Simulation summary

gaseous RhH(PF3) (name: hydrido(trifluorophosphine)rhodium) was studied in ωB97M-V//ωB97X-D3(BJ), where its contribution of rhodium 5s atomic orbitals to the molecular orbital holding the excess electron in the relaxed anion equals 44 %, its contribution of rhodium 4d atomic orbitals to the molecular orbital holding the excess electron in the relaxed anion equals 43 %, its contribution of hydrogen 1s atomic orbitals to the molecular orbital holding the excess electron in the relaxed anion equals 10 % and its r_rms of the extra electron's orbital in the relaxed anion equals 1.7 angstrom.